TiSn2S6, isolated sheet by SCAN => calculated electronic band gap 0.9 eV
L10 NiAu, AFM, alternating (001) planes by DFT-PBEsol => calculated electronic band gap 0.0 eV